formula  space group  functional  shear modulus [GPa]  Young's modulus [GPa]
ScSbO4  P21/c, #14  r²SCAN  103  263